Calculated properties

Q: What does DFT (r2SCAN) give for CaMg14ZnO16 (Pmmm, #47)?
A: The mean atoms-in-molecules (AIM) basin volume for Ca is 9.6 Å³, the mean atoms-in-molecules (AIM) basin volume for Mg is 4.6 Å³, the mean atoms-in-molecules (AIM) basin volume for Zn is 8.4 Å³ and the mean atoms-in-molecules (AIM) basin volume for O is 14.2 Å³.

Q: What does r2SCAN+rVV10 give for C13H15CuN3O5 (Pc, #7)?
A: The mean atoms-in-molecules (AIM) basin volume for N is 14.4 Å³, the mean atoms-in-molecules (AIM) basin volume for H is 5.5 Å³, the mean atoms-in-molecules (AIM) basin volume for Cu is 10.2 Å³, the mean atoms-in-molecules (AIM) basin volume for C is 9.4 Å³ and the mean atoms-in-molecules (AIM) basin volume for O is 16.5 Å³.

Q: What does DFT (r2SCAN) give for La2Co3As4 (P-4m2, #115)?
A: The mean atoms-in-molecules (AIM) basin volume for La is 21.0 Å³, the mean atoms-in-molecules (AIM) basin volume for Co is 13.0 Å³ and the mean atoms-in-molecules (AIM) basin volume for As is 21.5 Å³.

Q: What does DFT (r2SCAN) give for Ni3Rh3Ir2 (C2/m, #12)?
A: The mean atoms-in-molecules (AIM) basin volume for Ni is 10.3 Å³, the mean atoms-in-molecules (AIM) basin volume for Rh is 13.7 Å³ and the mean atoms-in-molecules (AIM) basin volume for Ir is 15.3 Å³.

Task: estimate the r2SCAN+U result for Sr3CrV2O9 (P-3m1, #164).
Answer: mean atoms-in-molecules (AIM) basin volume for Sr 14.9 Å³, mean atoms-in-molecules (AIM) basin volume for Cr 7.3 Å³, mean atoms-in-molecules (AIM) basin volume for V 6.3 Å³ and mean atoms-in-molecules (AIM) basin volume for O 11.7 Å³

Task: estimate the DFT (r2SCAN) result for K2Na2Sm4Nb2O13 (C2/c, #15).
Answer: mean atoms-in-molecules (AIM) basin volume for K 19.3 Å³, mean atoms-in-molecules (AIM) basin volume for Na 8.1 Å³, mean atoms-in-molecules (AIM) basin volume for Sm 15.6 Å³, mean atoms-in-molecules (AIM) basin volume for Nb 10.2 Å³ and mean atoms-in-molecules (AIM) basin volume for O 15.9 Å³

Q: What does DFT (r2SCAN) give for HfCrB4 (Cmmm, #65)?
A: The mean atoms-in-molecules (AIM) basin volume for Hf is 11.5 Å³, the mean atoms-in-molecules (AIM) basin volume for Cr is 8.7 Å³ and the mean atoms-in-molecules (AIM) basin volume for B is 8.3 Å³.

Task: estimate the DFT (r2SCAN) result for TiRh4Zn2In (P4/mmm, #123).
Answer: mean atoms-in-molecules (AIM) basin volume for Ti 9.0 Å³, mean atoms-in-molecules (AIM) basin volume for Rh 17.4 Å³, mean atoms-in-molecules (AIM) basin volume for Zn 11.2 Å³ and mean atoms-in-molecules (AIM) basin volume for In 14.0 Å³

Q: What does DFT (r2SCAN) give for YbGa2 (P6/mmm, #191)?
A: The mean atoms-in-molecules (AIM) basin volume for Yb is 16.8 Å³ and the mean atoms-in-molecules (AIM) basin volume for Ga is 22.2 Å³.

Q: What does r2SCAN+rVV10 give for Ba4SnAt4 (C2/m, #12)?
A: The mean atoms-in-molecules (AIM) basin volume for Ba is 32.0 Å³, the mean atoms-in-molecules (AIM) basin volume for Sn is 63.6 Å³ and the mean atoms-in-molecules (AIM) basin volume for At is 63.7 Å³.

Task: estimate the DFT (r2SCAN) result for Zr2TiRh5 (Pbam, #55).
Answer: mean atoms-in-molecules (AIM) basin volume for Zr 12.2 Å³, mean atoms-in-molecules (AIM) basin volume for Ti 9.3 Å³ and mean atoms-in-molecules (AIM) basin volume for Rh 18.3 Å³

Task: estimate the DFT (r2SCAN) result for CsIrPbH6 (P3m1, #156).
Answer: mean atoms-in-molecules (AIM) basin volume for Cs 39.0 Å³, mean atoms-in-molecules (AIM) basin volume for Ir 20.9 Å³, mean atoms-in-molecules (AIM) basin volume for Pb 28.5 Å³ and mean atoms-in-molecules (AIM) basin volume for H 8.7 Å³

Q: What does DFT (r2SCAN) give for Li8GdO6 (R-3)?
A: The mean atoms-in-molecules (AIM) basin volume for Li is 3.0 Å³, the mean atoms-in-molecules (AIM) basin volume for Gd is 13.8 Å³ and the mean atoms-in-molecules (AIM) basin volume for O is 17.6 Å³.

Task: estimate the DFT (r2SCAN) result for Zr2V4Si3C3 (C2/c, #15).
Answer: mean atoms-in-molecules (AIM) basin volume for Zr 13.1 Å³, mean atoms-in-molecules (AIM) basin volume for V 9.0 Å³, mean atoms-in-molecules (AIM) basin volume for Si 17.6 Å³ and mean atoms-in-molecules (AIM) basin volume for C 11.1 Å³

Task: estimate the DFT (r2SCAN) result for TaZnGa2 (I-4m2, #119).
Answer: mean atoms-in-molecules (AIM) basin volume for Ta 16.2 Å³, mean atoms-in-molecules (AIM) basin volume for Zn 14.0 Å³ and mean atoms-in-molecules (AIM) basin volume for Ga 15.8 Å³

Q: What does DFT (r2SCAN) give for Ni7GaGe2 (I4/mmm, #139)?
A: The mean atoms-in-molecules (AIM) basin volume for Ni is 12.0 Å³, the mean atoms-in-molecules (AIM) basin volume for Ga is 11.4 Å³ and the mean atoms-in-molecules (AIM) basin volume for Ge is 13.6 Å³.

Task: estimate the r2SCAN+rVV10 result for SrLaAuS3 (P21/m, #11).
Answer: mean atoms-in-molecules (AIM) basin volume for Sr 18.8 Å³, mean atoms-in-molecules (AIM) basin volume for La 20.7 Å³, mean atoms-in-molecules (AIM) basin volume for Au 21.7 Å³ and mean atoms-in-molecules (AIM) basin volume for S 29.5 Å³

Q: What does DFT (r2SCAN) give for Cu4ScSe4 (I-42m, #121)?
A: The mean atoms-in-molecules (AIM) basin volume for Cu is 15.3 Å³, the mean atoms-in-molecules (AIM) basin volume for Sc is 10.5 Å³ and the mean atoms-in-molecules (AIM) basin volume for Se is 27.8 Å³.

Task: estimate the DFT (r2SCAN) result for Zr3Ru4Sb (R-3m, #166).
Answer: mean atoms-in-molecules (AIM) basin volume for Zr 12.7 Å³, mean atoms-in-molecules (AIM) basin volume for Ru 19.8 Å³ and mean atoms-in-molecules (AIM) basin volume for Sb 19.2 Å³

Q: What does DFT (r2SCAN) give for RbKLi2S2 (P4mm, #99)?
A: The mean atoms-in-molecules (AIM) basin volume for Rb is 28.1 Å³, the mean atoms-in-molecules (AIM) basin volume for K is 22.2 Å³, the mean atoms-in-molecules (AIM) basin volume for Li is 3.7 Å³ and the mean atoms-in-molecules (AIM) basin volume for S is 39.2 Å³.

Task: estimate the DFT (r2SCAN) result for WFe2Pt (P4/mmm).
Answer: mean atoms-in-molecules (AIM) basin volume for W 14.5 Å³, mean atoms-in-molecules (AIM) basin volume for Fe 10.5 Å³ and mean atoms-in-molecules (AIM) basin volume for Pt 18.2 Å³

Task: estimate the DFT (r2SCAN) result for Mg2NiAu8 (Immm, #71).
Answer: mean atoms-in-molecules (AIM) basin volume for Mg 5.5 Å³, mean atoms-in-molecules (AIM) basin volume for Ni 10.9 Å³ and mean atoms-in-molecules (AIM) basin volume for Au 21.0 Å³

Q: What does r2SCAN+rVV10 give for C20H13Cl2N3 (P-1, #2)?
A: The mean atoms-in-molecules (AIM) basin volume for C is 10.3 Å³, the mean atoms-in-molecules (AIM) basin volume for H is 6.3 Å³, the mean atoms-in-molecules (AIM) basin volume for N is 14.6 Å³ and the mean atoms-in-molecules (AIM) basin volume for Cl is 29.1 Å³.

Task: estimate the DFT (r2SCAN) result for Zr5Mn4Cu (P4/mmm, #123).
Answer: mean atoms-in-molecules (AIM) basin volume for Zr 17.5 Å³, mean atoms-in-molecules (AIM) basin volume for Mn 20.2 Å³ and mean atoms-in-molecules (AIM) basin volume for Cu 18.9 Å³